Calculated properties

Task: estimate the HISS result for V_O in wurtzite beryllium monoxide (spin magnetic moments of 0 and 1 μB in charge states -2 and -3, respectively) (remark: one charge is never the lowest (negative U)).
Answer: ΔQ in the one-dimensional configuration coordinate diagram (-2/-3) 2.63 amu^½ Å and largest shift in atomic position between the relaxed -2 and -3 charge states 0.63 Å

Q: What does r²SCAN give for an O atom (bonded to 2 In and 1 Zn; 3.41 Å from the defect) at an O vacancy holding one H (charge -1; as H on metal; the missing O was bonded to 1 Ga and 2 Zn; nearest metals Zn at 1.4 Å, Ga at 1.8 Å, Zn at 2.0 Å, Zn at 3.4 Å and In at 3.6 Å) in amorphous In-Ga-Zn oxide (In:Ga:Zn = 1:1:4) (remark: not checked against measurements; a learned potential made the glass; it may ionize in a larger cell; metals trap two of the electrons, and in HSE06 such forms are almost never as stable as charge +1; without the cell's charged background, about 0.2 eV higher per unit of positive charge; with the core hole its sign may differ)?
A: The O 1s BE shift (initial state only) vs. mean O BE of the defect-free film is -0.28 eV and the initial-state chemical shift of the O 1s XPS binding energy from the same atom's defect-free value is -0.03 eV.

Task: estimate the r²SCAN result for an extra In atom in densified amorphous SiO2 (charge state +2, averaged over the lowest-energy site in each cell) (remark: the glass is a bond-switching model).
Answer: Bader charge on the In atom 1.51 e and net magnetic moment (spin) 1 μB

Task: estimate the rev-vdW-DF2 result for the band of the antisymmetric N-C stretch of CH3 bonded to N (the higher in wavenumber of 2 such; 2 modes per cell) at the reacting site after the step Ti(NMe2)4 → Ti(NMe2)3* + NMe2* on Ru(0001) covered by a quarter monolayer of hcp-hollow O in a (2×2) structure (1.0 nm² supercell) (remark: not checked against measurements; the product may have lower forms).
Answer: IIR per cell (E ⊥ surface) 16 km/mol

Task: estimate the ωB97M-V/SMD//B3LYP-D4 result for OH⁻-induced Ge–Ge cleavage of Ge(GeH3)(OH)2-GeH3 in water (cluster model for Ge) (1 extra explicit H2O, 1 M etchant, associative mechanism) (remark: this method missed its lab check; with so few waters the separated reactants lie too high, so the etchant seems too reactive).
Answer: Gibbs free energy change from the separated reactants to the product complex at 25 °C -13.7 kJ mol⁻¹

Q: What does r²SCAN give for MgZnO2 (Pmc21) with Cl on 6.25% of the O sites (2.6×10²¹ cm⁻³) (ordered alloy, periodic array of neutral dopants, site beside 2 Mg and 2 Zn, at the undoped r2SCAN lattice, site symmetry m, no spin-orbit coupling) (remark: the same calculation in HSE06 missed its lab check; another form is close in energy, and other methods may prefer it)?
A: The absorption-edge blueshift of the pristine host in the rigid-band approximation (RBA) at equivalent electron doping is 1.588 eV, the optical mass for the same number of electrons added to the frozen bands of the undoped host is 0.601 mₑ and the unscreened plasma frequency ħω_p (rigid-band model of the undoped host, same electron density) is 2.46 eV.

Q: What does HSE06 on r²SCAN geometries give for an O atom (bonded to 1 In and 2 Ga; 3.66 Å from the defect) at an O vacancy (charge +2; the missing O was bonded to 3 Ga; nearest metals Ga at 1.8 Å, Ga at 2.1 Å, Ga at 2.8 Å, In at 3.1 Å and Ga at 3.5 Å) in a-InGaO (In:Ga = 1:2) (remark: such values missed their lab check; a learned potential made the glass)?
A: The ¹⁷O C_Q is -3.77 MHz.

Task: estimate the PBEsol result for dysprosium-doped TiO2 anatase with interstitial hydrogen (1 Dy in place of Ti and 1 H_int in 16 formula units) (energetically preferred among sampled configurations, mechanically free) (remark: the same calculation in r2SCAN+rVV10 missed its lab check; the rutile cell can't hold a distortion that may lower it; these methods wrongly put other TiO2 phases below rutile).
Answer: energy relative to rutile -50.8 meV per formula unit

Task: estimate the r²SCAN ΔSCF on r²SCAN+rVV10 geometries result for an I atom (in I3Ti; bonded to Ti, and to 3 Mo of the surface; one of 3 alike) of reacted TiI4 (split into I3Ti (on Mo) and I (on Mo)) on bare Mo(110) (coverage 0.89 per nm²) (remark: not checked against measurements; other products may be lower).
Answer: core-level I 3d5/2 binding-energy shift (relative to I bonded to Ti in gaseous titanium tetraiodide, after adding the adsorbate-free surface's work function) -1.01 eV, initial-state part of the I 3d5/2 shift (relative to I bonded to Ti in gaseous titanium tetraiodide, after adding the adsorbate-free surface's work function) 1.30 eV and final-state (screening) part of the I 3d5/2 shift (relative to I bonded to Ti in gaseous titanium tetraiodide, after adding the adsorbate-free surface's work function) -2.31 eV

Task: estimate the LAK with a full core hole on r²SCAN geometries result for an O atom (neighbours Zn at 1.93 Å (which has 4 O), Zn at 2.03 Å (4 O), Zn at 2.05 Å (4 O), In at 2.22 Å (6 O)) in amorphous In-Zn oxide (In:Zn = 2:1) (defect-free, quenched sample 1, 1 eV broadening, energy scale calibrated to ZnO's measured peak) (remark: not checked against measurements; a learned potential made the glass).
Answer: O K-edge XAS peak cross-section (1st of 3 peaks) 1.14 Mb, σ_abs at O K-edge peak 2 of 3 0.48 Mb and σ_abs at the 3rd of 3 O K-edge peaks 0.39 Mb

Q: What does RPBE//rev-vdW-DF2 give for the reaction Rh(acac)(cod)* → Rh(cod)* + acac* on Rh(111) precovered with 7.6 O per nm² (1.57 nm² cell, acac: acetylacetonate, cod: 1,5-cyclooctadiene) (remark: the layer rearranges into a higher form than its reference, and a lower one may exist; the layer has a lower arrangement that the search missed; the search may have missed a lower arrangement of the layer; the reactant is unbound in this method, so this means little)?
A: The intrinsic activation energy of the surface step, from the adsorbed reactant is 1.27 eV.

Q: What does r²SCAN ΔSCF give for the (P_Ge + Sn_Ge) complex in germanium (at the measured lattice, charge +1, atom: Ge with 1 P at 2.41 Å and 3 Ge at 2.45 to 2.47 Å, 2.4 Å from the defect) (remark: such values missed their lab check; one k-point can split like atoms by about 0.3 eV)?
A: The Ge 2p core-level shift relative to the perfect crystal is 0.60 eV, the Ge 2p BE shift due to initial-state effects, relative to the perfect lattice is 0.56 eV and the screening contribution to the Ge 2p binding-energy shift with respect to the pristine crystal is 0.04 eV.

Task: estimate the result of a mean-field microkinetic model on rev-vdW-DF2 (worse than guessing on published processes) for thermal ALD of CoSi2 on Si-terminated CoSi2(111) from Co(tmeda)Cl2, then SiH4 (doses: 10 Pa for 2 s then 100 Pa for 10 s, with 5 s purges, tmeda: tetramethylethylenediamine) (remark: this model missed its lab check; growth from the precursor alone may be false; the precursor already loosens a ligand as it lands; the model has no sink for the precursor's carbon, so any that stays limits growth; some by-products' volatility is assumed; saturation is unsure, as dense layers rebuild the surface; self-limited growth; the amount may depend on the film's assumed reach).
Answer: net Co growth per cycle at 400 °C 20 atoms/nm² and net Si growth per cycle at 400 °C 41 atoms/nm²

Task: estimate the r²SCAN result for Ge on Si's site near the interface of HfO2/SiO2 on Si(001) (0.7 Å into the amorphous SiO2 from interface 2, the first interface of SiO2 with HfO2, at a site bonded to 4 O) (remark: one site in one model; one charge is only metastable; includes a wider rearrangement of the stack; not converged with the cell's size; the same calculation in HSE06 missed its lab check).
Answer: Et − Ev (0/-2), Si -0.14 eV and Et − Ev (-1/-2), Si -0.59 eV

Q: What does LAK on r²SCAN geometries give for an O atom (bonded to 2 Ga and 1 Zn; 3.73 Å from the defect) at interstitial H (charge +1; as a hydroxyl; nearest metals Ga at 2.3 Å, Zn at 2.4 Å, Ga at 2.4 Å, Ga at 2.6 Å and Zn at 2.7 Å) in amorphous Ga-Zn oxide (Ga:Zn = 1:2) (remark: such values missed their lab check; a learned potential made the glass)?
A: The ¹⁷O C_Q is 5.33 MHz.

Task: estimate the LDA result for Ga-substituted wurtzite Zn0.67Mg0.33O (cation-site fraction 8.33%) with compensating cation vacancies (cation-site fraction 4.17%) (σ = 0, Zn26Mg16Ga4O48 SQS (one configuration), homogeneous P reversal, wurtzite → h-BN-like → inverted wurtzite).
Answer: spontaneous polarization Ps (half the switched charge along c) 76.3 μC/cm²